First-principles data

bixbyite yttrium(III) oxide, Si replacing Y, charge -1, C1 symmetry, local vibrational mode: the 3rd highest of 3; PBEsol at r2SCAN's lattice (remark: its lab check passed, but had no case like this); harmonic frequency: 671 cm⁻¹
OH-terminated amorphous SiO₂ (4.1 OH nm⁻²), band of the rock of CH3 bonded to N (the lower in wavenumber of 2 such; 3 modes per cell) at the reacting site after the step O-H* + SiMe3(NMe2) → O-SiMe2(NMe2)* + CH4, 1.5 nm² surface cell; r2SCAN+rVV10 (remark: such values missed their lab check in r2SCAN+rVV10; one small patch, and a learned potential made the glass; noisy force constants; the product may have lower forms); intensity-weighted band center in the harmonic approximation: 1146 cm⁻¹; harmonic frequency with H replaced by D: 924 cm⁻¹